Formula & Space group & Theory & Volume [Å³/atom] \\
\hline
Mo$_2$Nb$_3$ZrN$_6$ & P3m1 & PBE & 10.9 \\